Simulation summary

formula	symmetry	functional	Reuss bulk modulus at 300 K from a machine-learning interatomic potential [GPa]
ScAl(BO3)2	R-3	PET-OMAD, Reuss's bound at 300 K (on a structure that the potential relaxed and DFT didn't)	174
NbSbO4F2	Ima2	PET-OMAD, Reuss's bound at 300 K (on a structure that the potential relaxed and DFT didn't)	73
Sm2WSiO8	I-4m2	a learned potential, Reuss's bound at 300 K, on a structure that the potential relaxed and DFT didn't	135.9
Nd2Si2O7 (neodymium disilicate)	C2/m	PET-OMat, Reuss's bound at 300 K (on a structure that the potential relaxed and DFT didn't)	118
K2BaTe2	P-3m1	a learned potential, Reuss's bound at 300 K, on a structure that the potential relaxed and DFT didn't	20
Cs6GaBi3	P2_1/m	PET-OMAD, Reuss's bound at 300 K, on a structure that the potential relaxed and DFT didn't	7.9
ZnFe2Te4O12	I-42d	a learned potential, Reuss's bound at 300 K, on a structure that the potential relaxed and DFT didn't	33.9